DFT results

Within scalar-relativistic PBE0, the Sr + Rh system (two neutral atoms in free space) (lowest electronic state found, relative to the separate atoms) (remark: not checked against measurements) is found to have a pair potential V(r) at r = 2.2 Å of -1.618 eV.

Within scalar-relativistic LDA, the Be + Ca system (two neutral atoms in free space) (lowest electronic state found, relative to the separate atoms) (remark: not checked against measurements) is found to have a pair potential V(r) at r = 0.07 Å of 10269.2 eV, a pair potential V(r) at r = 0.1 Å of 6090.4 eV, a pair potential V(r) at r = 0.125 Å of 4296.2 eV, a pair potential V(r) at r = 0.15 Å of 3192.7 eV, a pair potential V(r) at r = 0.2 Å of 1941.6 eV and a pair potential V(r) at r = 0.25 Å of 1261.5 eV.

Within scalar-relativistic Hartree-Fock, the Ne + Mg system (two neutral atoms in free space) (lowest electronic state found, relative to the separate atoms) (remark: not checked against measurements) is found to have a pair potential V(r) at r = 1.4 Å of 5.149 eV, a pair potential V(r) at r = 1.5 Å of 3.508 eV, a pair potential V(r) at r = 1.6 Å of 2.503 eV, a pair potential V(r) at r = 1.8 Å of 1.458 eV, a pair potential V(r) at r = 2 Å of 0.963 eV and a pair potential V(r) at r = 2.2 Å of 0.670 eV.

the H + K system (two neutral atoms in free space) (lowest electronic state found, relative to the separate atoms) was studied in scalar-relativistic CCSD(T) (remark: not checked against measurements), where its pair potential V(r) at r = 0.05 Å equals 3924.8 eV, its pair potential V(r) at r = 0.07 Å equals 2515.7 eV, its pair potential V(r) at r = 0.1 Å equals 1507.4 eV, its pair potential V(r) at r = 0.125 Å equals 1067.9 eV, its pair potential V(r) at r = 0.15 Å equals 796.2 eV and its pair potential V(r) at r = 0.2 Å equals 493.4 eV.

a pair of neutral O atoms in vacuum (lowest electronic state found, relative to the separate atoms) was studied in scalar-relativistic PBE0 (remark: not checked against measurements; the basis may hold a barely bound electron too tightly), where its pair potential V(r) at r = 0.7 Å equals 36.30 eV.

the Rb + Tl system (two neutral atoms in free space) (lowest electronic state found, relative to the separate atoms) was studied in scalar-relativistic MP2 (remark: not checked against measurements; lacks spin-orbit coupling, which matters here), where its pair potential V(r) at r = 1.1 Å equals 175.4 eV, its pair potential V(r) at r = 1.2 Å equals 116.9 eV, its pair potential V(r) at r = 1.3 Å equals 79.50 eV, its pair potential V(r) at r = 1.4 Å equals 54.87 eV, its pair potential V(r) at r = 1.5 Å equals 38.34 eV and its pair potential V(r) at r = 1.6 Å equals 27.07 eV.

Within scalar-relativistic PBE0, the Mn + Ag system (two neutral atoms in free space) (lowest electronic state found, relative to the separate atoms) (remark: not checked against measurements) is found to have a pair potential V(r) at r = 2 Å of 0.809 eV, a pair potential V(r) at r = 2.2 Å of -0.429 eV and a pair potential V(r) at r = 2.4 Å of -0.907 eV.

Within scalar-relativistic CCSD(T), an isolated pair of neutral Ru and Pd atoms (lowest electronic state found, relative to the separate atoms) (remark: not checked against measurements) is found to have a pair potential V(r) at r = 0.4 Å of 5562.2 eV, a pair potential V(r) at r = 0.45 Å of 3952.1 eV, a pair potential V(r) at r = 0.5 Å of 2906.7 eV, a pair potential V(r) at r = 0.6 Å of 1660.4 eV, a pair potential V(r) at r = 0.7 Å of 965.4 eV and a pair potential V(r) at r = 0.8 Å of 555.2 eV.

the Be + Hf system (two neutral atoms in free space) (lowest electronic state found, relative to the separate atoms) was studied in scalar-relativistic PBE0 (remark: not checked against measurements; lacks spin-orbit coupling, which matters here), where its pair potential V(r) at r = 1.3 Å equals 9.788 eV, its pair potential V(r) at r = 1.4 Å equals 6.691 eV, its pair potential V(r) at r = 1.5 Å equals 4.663 eV, its pair potential V(r) at r = 1.6 Å equals 3.271 eV, its pair potential V(r) at r = 1.8 Å equals 1.364 eV and its pair potential V(r) at r = 2 Å equals 0.006 eV.

Within scalar-relativistic Hartree-Fock, an isolated pair of neutral Fe and Pd atoms (lowest electronic state found, relative to the separate atoms) (remark: not checked against measurements) is found to have a pair potential V(r) at r = 1.3 Å of 34.25 eV, a pair potential V(r) at r = 1.4 Å of 22.92 eV, a pair potential V(r) at r = 1.5 Å of 14.77 eV, a pair potential V(r) at r = 1.6 Å of 9.300 eV, a pair potential V(r) at r = 1.8 Å of 3.389 eV and a pair potential V(r) at r = 2 Å of 0.897 eV.

Within scalar-relativistic MP2, the Br + Rb system (two neutral atoms in free space) (lowest electronic state found, relative to the separate atoms) (remark: not checked against measurements) is found to have a pair potential V(r) at r = 0.6 Å of 1138.6 eV, a pair potential V(r) at r = 0.7 Å of 650.5 eV, a pair potential V(r) at r = 0.8 Å of 401.8 eV, a pair potential V(r) at r = 0.9 Å of 262.7 eV, a pair potential V(r) at r = 1 Å of 177.2 eV and a pair potential V(r) at r = 1.1 Å of 120.7 eV.

an isolated pair of neutral F and Ne atoms (lowest electronic state found, relative to the separate atoms) was studied in scalar-relativistic Hartree-Fock (remark: not checked against measurements), where its pair potential V(r) at r = 2.2 Å equals 0.122 eV and its pair potential V(r) at r = 2.4 Å equals 0.048 eV.

Within scalar-relativistic Hartree-Fock, the Ba + Re system (two neutral atoms in free space) (lowest electronic state found, relative to the separate atoms) (remark: not checked against measurements) is found to have a pair potential V(r) at r = 0.9 Å of 523.9 eV, a pair potential V(r) at r = 1 Å of 334.5 eV and a pair potential V(r) at r = 1.1 Å of 215.8 eV.

Within scalar-relativistic Hartree-Fock, the N + Ca system (two neutral atoms in free space) (lowest electronic state found, relative to the separate atoms) (remark: not checked against measurements; the basis may hold a barely bound electron too tightly) is found to have a pair potential V(r) at r = 0.5 Å of 388.0 eV.

the Cu + Mo system (two neutral atoms in free space) (lowest electronic state found, relative to the separate atoms) was studied in scalar-relativistic ωB97M-V (remark: not checked against measurements), where its pair potential V(r) at r = 2.2 Å equals -1.144 eV.

the Al + Fe system (two neutral atoms in free space) (lowest electronic state found, relative to the separate atoms) was studied in scalar-relativistic LDA (remark: not checked against measurements), where its pair potential V(r) at r = 0.45 Å equals 919.9 eV, its pair potential V(r) at r = 0.5 Å equals 676.3 eV, its pair potential V(r) at r = 0.6 Å equals 391.3 eV, its pair potential V(r) at r = 0.7 Å equals 241.0 eV, its pair potential V(r) at r = 0.8 Å equals 147.6 eV and its pair potential V(r) at r = 0.9 Å equals 88.14 eV.

the Kr + Lu system (two neutral atoms in free space) (lowest electronic state found, relative to the separate atoms) was studied in scalar-relativistic ωB97M-V (remark: not checked against measurements), where its pair potential V(r) at r = 3.75 Å equals 0.006 eV.

Within scalar-relativistic r2SCAN, an isolated pair of neutral S and Cl atoms (lowest electronic state found, relative to the separate atoms) (remark: not checked against measurements) is found to have a pair potential V(r) at r = 1.6 Å of -0.233 eV and a pair potential V(r) at r = 1.8 Å of -2.679 eV.

the Cd + In system (two neutral atoms in free space) (lowest electronic state found, relative to the separate atoms) was studied in scalar-relativistic PBE0 (remark: not checked against measurements), where its pair potential V(r) at r = 2.4 Å equals 0.458 eV, its pair potential V(r) at r = 2.6 Å equals -0.052 eV and its pair potential V(r) at r = 2.8 Å equals -0.251 eV.

Within scalar-relativistic PBE0, an isolated pair of neutral Re and Hg atoms (lowest electronic state found, relative to the separate atoms) (remark: not checked against measurements; lacks spin-orbit coupling, which matters here) is found to have a pair potential V(r) at r = 2 Å of 5.610 eV, a pair potential V(r) at r = 2.2 Å of 2.325 eV, a pair potential V(r) at r = 2.4 Å of 0.878 eV, a pair potential V(r) at r = 2.6 Å of 0.260 eV and a pair potential V(r) at r = 2.8 Å of 0.005 eV.

an isolated pair of neutral Xe and W atoms (lowest electronic state found, relative to the separate atoms) was studied in scalar-relativistic PBE0 (remark: not checked against measurements), where its pair potential V(r) at r = 0.9 Å equals 498.3 eV, its pair potential V(r) at r = 1 Å equals 321.3 eV and its pair potential V(r) at r = 1.1 Å equals 211.1 eV.

Within scalar-relativistic r2SCAN, the Rb + Te system (two neutral atoms in free space) (lowest electronic state found, relative to the separate atoms) (remark: not checked against measurements) is found to have a pair potential V(r) at r = 0.3 Å of 11242.3 eV, a pair potential V(r) at r = 0.35 Å of 7703.0 eV, a pair potential V(r) at r = 0.4 Å of 5336.0 eV, a pair potential V(r) at r = 0.45 Å of 3786.8 eV, a pair potential V(r) at r = 0.5 Å of 2783.2 eV and a pair potential V(r) at r = 0.6 Å of 1616.4 eV.

the Cr + Cs system (two neutral atoms in free space) (lowest electronic state found, relative to the separate atoms) was studied in scalar-relativistic CCSD(T) (remark: not checked against measurements; less sure, as one determinant describes the pair poorly), where its pair potential V(r) at r = 0.9 Å equals 268.5 eV, its pair potential V(r) at r = 1.5 Å equals 24.42 eV, its pair potential V(r) at r = 2.2 Å equals 1.615 eV, its pair potential V(r) at r = 2.4 Å equals 0.574 eV, its pair potential V(r) at r = 2.6 Å equals -0.015 eV and its pair potential V(r) at r = 2.8 Å equals -0.372 eV.

Within scalar-relativistic LDA, an isolated pair of neutral B and Cd atoms (lowest electronic state found, relative to the separate atoms) (remark: not checked against measurements) is found to have a pair potential V(r) at r = 0.4 Å of 943.7 eV, a pair potential V(r) at r = 0.45 Å of 692.5 eV, a pair potential V(r) at r = 0.5 Å of 522.5 eV, a pair potential V(r) at r = 0.6 Å of 304.3 eV, a pair potential V(r) at r = 0.7 Å of 176.1 eV and a pair potential V(r) at r = 0.8 Å of 104.1 eV.